formula  space group  method  energy of formation [eV per atom]
TiHfN2  P4/nmm, No. 129  DFT (PBEsol)  -1.87